First-principles data

1. hydroxylated monoclinic HfO2(-111) surface (2.3 terminal OH/nm², 2.3 bridging OH/nm²), O atom (in C4H11O3Si; bonded to H and Si) of the adsorbed product of the step O-Si(OEt)3* + H2O → O-Si(OH)(OEt)2* + EtOH (earlier: Si(OEt)4 binds at O-H and loses OEt as EtOH), coverage = 0.76/nm2: r²SCAN ΔSCF on r²SCAN+rVV10 geometries (remark: its lab check passed, but had no case like this; the product may have lower forms) O 1s core-level binding energy (CLBE, from the surface's pre-adsorption vacuum level, aligned to one measured peak) 536.94 eV, O 1s CLS relative to the substrate component 1.74 eV, O 1s BE shift from the substrate line (initial-state part only) -0.25 eV, final-state (screening) contribution to the O 1s binding energy shift from the substrate line 1.99 eV
2. OH⁻-induced splitting of TaO(OH)2-OTaO(OH)2 (Ta2O5 model cluster) at its Ta–O bond under aqueous conditions, hydrolysis reaction, 6 additional explicit waters, etchant concentration 1 mol/L: LC-ωPBE-D3(BJ)/SMD//B3LYP-D4 (remark: this method missed its lab check; the metal has fewer neighbors than in many solids, so may react far more easily than its film; the metal may hold too few waters; ωB97M-V's barriers on metals are below measured ones; forms with a further bridge, which can be much lower, were left out) activation free energy at 25 °C (largest rise from the reactants or any earlier minimum) 59.8 kJ mol⁻¹, per-bond log10 TST rate (rate in s⁻¹) for 1 M etchant at T = 25 °C 2.3
3. gas-phase reaction MoH2Cp2 + SiH(NH2)3 → MoH3Cp + Si(NH2)3(cyclo[CHCHCHCHCH]), second reactant: a molecular model of a hydride on nitride; surface modeled: silicon nitride: ωB97M-V//ωB97X-D3(BJ) (remark: not checked against measurements; the saddle lies below the separated products; another of the model's groups binds in the highest saddle, which may lie too low) ΔH‡ (298 K, triplet path, vs. separated reactants) 264.6 kJ mol⁻¹
4. non-crystalline In–Ga–Zn oxide with [In]:[Ga]:[Zn] = 3:1:1, H atom (neighbours Zn at 1.74 Å (which has 3 O), In at 1.93 Å (5 O); nearest O at 2.46 and 2.49 Å) at an O vacancy holding one H (charge 0; as H on metal; the missing O was bonded to 2 In and 1 Zn; nearest metals In at 1.9 Å, Zn at 2.0 Å, In at 2.5 Å, Ga at 3.3 Å and In at 3.5 Å): LAK on r²SCAN geometries (remark: a learned potential made the glass; it may ionize in a larger cell; this form is never the stable one in HSE06) N_s↑ − N_s↓ in the atom's PAW sphere 0.020 electrons
5. a-In-Ga-O (cation ratio In:Ga = 1:2), In atom (bonded to 6 O; 3.32 Å from the defect) at an O vacancy (charge +2; the missing O was bonded to 1 In and 2 Ga; nearest metals Ga at 1.8 Å, In at 2.1 Å, Ga at 2.6 Å, Ga at 3.2 Å and In at 3.3 Å): DFT-r2SCAN (remark: such values missed their lab check, which had only other elements; a learned potential made the glass; includes a lasting rearrangement of the glass) QCC C_Q for In-115 204 MHz, quadrupole asymmetry parameter η 0.29
6. reactant complex of the gas-phase protolysis NbH3Cp2 + HCl → NbH2Cp2Cl + H2, singlet spin state: ωB97X-D3(BJ) ΔS(298 K, 1 bar) relative to separated reactants -127.9 J/(mol K), Hirshfeld fragment charge (first reactant) 0.07 e
7. CO2* dissociation to CO* + O* on the Ni/Si termination of NiSi(111), CO-precovered at 8.6 nm⁻², surface cell area 1.16 nm²: harmonic transition-state theory on rev-vdW-DF2 (remark: this method missed its lab check on clean surfaces' barriers; the layer rearranges into a higher form than its reference, and a lower one may exist; the surface itself rearranges) log10 of the backward rate constant in site⁻¹ s⁻¹ at 300 °C and unit coverages 6.0
8. TiSi2(C54)(001), rearranged from the bare surface, at 30.6 adsorbed F per nm², removal of one surface atom as SiF4(g), 1.57 nm² surface cell: r²SCAN+rVV10 (remark: not checked against measurements; a rebuilt layer, which a real surface needn't reach; an upper bound) lowest-energy removal cost among the sites examined, any ligands taken off the surface 0.60 eV
9. cubic MgZn7Se8 [F-43m], substitutional Pt impurity at the Zn site (Pt_Zn), ordered alloy, Wyckoff position 4b, coordinated by 4 Se at an average distance of 2.47 Å: DD-RSH-CAM spectral width of the emission at T = 300 K (h⁺ capture, initial q = -1) 0.27 eV
10. hydrogen–oxygen-vacancy complex in the vicinity of the Si(001)–SiO2 interface, 5.3 Å from interface 1 on the amorphous SiO2 side: DFT-HSE06 (remark: one site in one model; not checked against measurements) E_b,H (positive if bound) w.r.t. interstitial H 2.3 Å into amorphous SiO2 at E_F = E_V(Si) 0.50 eV, E_b (>0 bound) vs. interstitial H at 2.3 Å in a-SiO2, E_F at Si mid-gap 0.50 eV
11. Ga vacancy close to the interface between an amorphous HfO2 layer and the amorphous InGaZnO4 beneath it, 1.0 Å from interface 1 on the amorphous InGaZnO4 side: DFT-HSE06 (remark: one site in one model; a metastable level; includes a wider rearrangement of the stack; an unsure charge correction; this method missed its lab check) E(+3/+2) − E_V, with E_V of amorphous InGaZnO4 1.44 eV
12. non-crystalline In–Ga–Zn oxide with [In]:[Ga]:[Zn] = 3:2:1, O atom (bonded to 2 In and 1 Ga; 2.67 Å from the defect) at an O vacancy holding two H (charge 0; as two H on metals; the missing O was bonded to 1 In and 2 Ga; nearest metals Ga at 2.1 Å, In at 2.1 Å, Ga at 2.4 Å, Ga at 3.2 Å and In at 3.7 Å): HSE06 on r²SCAN geometries (remark: such values missed their lab check; a learned potential made the glass) ¹⁷O quadrupole coupling C_Q (eQV_zz/h) 4.52 MHz
13. tetragonal Nb4N3 [I4/mmm], O bound to the N vacancy, most stable of the nonequivalent N vacancy sites, O neighboring 6 Nb: PBEsol on rescaled r²SCAN geometries (remark: not checked against measurements; the lowest interstitial has a host atom off its site, which may take a high barrier to reach; in the undisturbed crystal it would dissolve less, bind to vacancies more strongly and perhaps move faster) ZPE-uncorrected E_bind(O_i–vacancy) with attraction taken as positive 1.16 eV, vacancy trap binding energy for the oxygen interstitial (attraction positive, r2SCAN ZPVE included) 1.16 eV
14. MgO (magnesia), complex of a substitutional B impurity at the Mg site and H at an interstitial site (B_Mg–H_i), charge +1, spin 1/2, about Cs symmetry, nucleus: O with 1 H at 1.15 Å and 5 Mg at 2.12 to 2.14 Å, 2.62 Å from the atom with the most spin: DFT-HSE06 (remark: this charge is never the stable one) oxygen-17 hyperfine interaction tensor eigenvalue closest to zero -111 MHz, ¹⁷O HFC principal value A_ii (second largest in magnitude) -111 MHz, principal component of A(¹⁷O) with the largest absolute value -190 MHz, core spin-polarisation contribution to A_iso(¹⁷O) 20.5 MHz
15. H3PO4-assisted hydrolysis of the Si–O bond in the SiO2 cluster model Si(OSiH3)2(OH)-OH in aqueous solution, 3 additional explicit H₂O, etchant at 1 mol L⁻¹, associative reaction path: r²SCAN-D4/SMD//B3LYP-D4 (remark: this method missed its lab check; the change with temperature is unreliable) per-bond log10 TST rate (rate in s⁻¹) for 1 M etchant at T = 80 °C 0.6, per-bond log10 TST rate (rate in s⁻¹) for 1 M etchant at T = 160 °C 0.9
16. In in place of one Mo atom 0.1 Å below the Mo/Si-terminated tetragonal MoSi2(110) surface, In relaxes off the site: r²SCAN+rVV10 on rescaled rev-vdW-DF2 geometries (remark: the same calculation in rev-vdW-DF2 missed its lab check on pure metals) formation energy of substitutional In at the Mo site relative to InH3(g) − 3/2 H2(g) and Mo(s) -0.36 eV, energy of the impurity at this site relative to the same kind of site 4.6 Å deep (negative means more stable here) -3.71 eV
17. melt-quenched amorphous InGaZnO4 (quench rate 270 K/ps), H atom (neighbours Ga at 1.76 Å (which has 5 O), In at 2.02 Å (5 O); nearest O at 2.46 and 2.56 Å) at an O vacancy with one H 3.6 Å away (charge -1; as H on metal; the missing O was bonded to 2 In and 1 Ga; the metals nearest to the vacant site are Zn at 1.5 Å, In at 1.9 Å, Zn at 2.1 Å, Zn at 2.6 Å and Ga at 3.0 Å): HSE06 on r²SCAN geometries (remark: such values missed their lab check, which had only other elements; a learned potential made the glass; metals trap two of the electrons, and in HSE06 such forms are almost never as stable as charge +1; includes a lasting rearrangement of the glass) ²H QCC (C_Q) 0.063 MHz, quadrupole asymmetry parameter η 0.04
18. cubic C (carbon) [Fd-3m], complex of a substitutional Al atom and a substitutional S atom (Al_C–S_C), charge 0, spin 1/2, about Cs symmetry, nucleus: C with 4 C at 1.53 to 1.55 Å, 3.02 Å from the atom with the most spin, mean of 2 alike: r²SCAN on HSE06 geometries (remark: in a test radical the isotropic part was over 25% off the all-electron value) carbon-13 contact hyperfine coupling 15.6 MHz, b(¹³C) (where A∥ = a + 2b) 0.66 MHz
19. Be/Hf co-doped rocksalt GaN with 8.33% Be and 8.33% Hf on the cation sites, zero stress, one Ga40Be4Hf4N48 special quasirandom structure (SQS): DFT-r2SCAN (remark: not checked against measurements) unit-cell dimension a 4.258 Å
20. a-Ga-Zn-O (cation ratio Ga:Zn = 5:1), Ga atom (with a share of the trapped electrons; neighbours O at 1.84, 1.86 and 1.89 Å; nearest metal Ga at 2.83 Å; 1.71 Å from the defect) at an O vacancy (charge 0; the missing O was bonded to 2 Ga and 1 Zn; nearest metals Zn at 1.6 Å, Ga at 1.7 Å, Ga at 1.7 Å, Ga at 3.2 Å and Ga at 3.7 Å): DFT-r2SCAN (remark: a learned potential made the glass) excess s-electron population in the atomic sphere over that of the same atom in the absence of the defect 0.04
21. alpha-quartz silicon dioxide [P3221], complex of a substitutional Hf impurity at the Si site and a substitutional Sn impurity at the Si site (Hf_Si–Sn_Si), charge +1, spin 1/2, about C1 symmetry, nucleus: O with 1 Sn at 2.01 Å and 1 Hf at 2.28 Å, with the most spin: DFT-HSE06 atomic p spin population ρ_p (PAW sphere) 0.729 electrons
22. missing Ge atom close to the HfO2/Ge(001) heterointerface, in Ge, 1.8 Å from interface 1 (upper Ge(001) face in contact with HfO2), site coordinated by 4 Ge: HISS (remark: one site in one model; the defect moves or rebonds away from this site; includes a wider rearrangement of the stack; the same calculation in HSE06 missed its lab check) E(+4/+3) − E_V, with E_V of Ge 0.04 eV, E(+3/+2) − E_V, with E_V of Ge 0.27 eV
23. a-In-Zn-O (cation ratio In:Zn = 2:1), Zn atom (bonded to 5 O; 3.32 Å from the defect) at interstitial H (charge -1; as a hydroxyl; nearest metals In at 2.2 Å, In at 2.5 Å, Zn at 2.5 Å, In at 2.9 Å and Zn at 3.2 Å): LAK on r²SCAN geometries (remark: such values missed their lab check; a learned potential made the glass; it may ionize in a larger cell; metals trap two of the electrons, and in HSE06 such forms are almost never as stable as charge +1) ⁶⁷Zn quadrupole coupling C_Q (eQV_zz/h) -17.1 MHz
24. monoclinic InAl7N8 [Cm], substitutional Be impurity at the Al site (Be_Al), ordered alloy, Wyckoff position 4b, coordinated by 4 N at an average distance of 1.89 Å: DFT-HSE06 (remark: the host's gap may be too narrow; not checked against measurements) (+1/0) thermodynamic transition level above the valence band edge 0.12 eV, (+1/0) thermodynamic transition level below the conduction band edge 4.42 eV